DFT results

According to DFT (r2SCAN), Rh₂Zn (Cm) has a mean Bader charge (Rh) of -0.23 e and a mean Bader charge (Zn) of 0.46 e.
At the r2SCAN+rVV10 level, ordered Na₀.₅Li₀.₅PuSe₂ (Cmcm) shows a mean Bader charge (Na) of 0.89 e, a mean Bader charge (Li) of 0.87 e, a mean Bader charge (Pu) of 1.72 e and a mean Bader charge (Se) of -1.30 e.
According to DFT (r2SCAN), La₂TiVN₅ (Cmc2₁) has a mean Bader charge (La) of 1.93 e, a mean Bader charge (Ti) of 1.99 e, a mean Bader charge (V) of 1.91 e and a mean Bader charge (N) of -1.55 e.
According to DFT (r2SCAN), Sc2IrAu (P4/mmm) has a mean Bader charge (Sc) of 1.65 e, a mean Bader charge (Ir) of -1.85 e and a mean Bader charge (Au) of -1.45 e.
According to DFT (r2SCAN), SrRhAl4Si2 (P4/mmm) has a mean Bader charge (Sr) of 1.33 e, a mean Bader charge (Rh) of -4.30 e, a mean Bader charge (Al) of 1.73 e and a mean Bader charge (Si) of -1.97 e.
At the r2SCAN+rVV10 level, Ca₂NiIr (R3m) shows a mean Bader charge (Ca) of 1.08 e, a mean Bader charge (Ni) of -0.53 e and a mean Bader charge (Ir) of -1.63 e.
At the DFT (r2SCAN) level, Hf4FeNiP2 (Pm) shows a mean Bader charge (Hf) of 1.50 e, a mean Bader charge (Fe) of -1.23 e, a mean Bader charge (Ni) of -1.39 e and a mean Bader charge (P) of -1.69 e.
According to DFT (r2SCAN), Rh₅Sb (Cmmm) has a mean Bader charge (Rh) of -0.14 e and a mean Bader charge (Sb) of 0.72 e.
According to DFT (r2SCAN), CaRh₂O₄ (Pnma) has a mean Bader charge (Ca) of 1.57 e, a mean Bader charge (Rh) of 1.32 e and a mean Bader charge (O) of -1.05 e.
At the DFT (r2SCAN) level, Y₂CoZn (P2₁/m) shows a mean Bader charge (Y) of 1.45 e, a mean Bader charge (Co) of -1.67 e and a mean Bader charge (Zn) of -1.23 e.
At the DFT (r2SCAN) level, La₂Ga₂Si (C2/m) shows a mean Bader charge (La) of 1.33 e, a mean Bader charge (Ga) of -0.83 e and a mean Bader charge (Si) of -1.01 e.
According to r2SCAN+U, Sr3LaCr2Mo2O12 (Pm) has a mean Bader charge (Sr) of 1.63 e, a mean Bader charge (La) of 2.15 e, a mean Bader charge (Cr) of 1.89 e, a mean Bader charge (Mo) of 2.46 e and a mean Bader charge (O) of -1.31 e.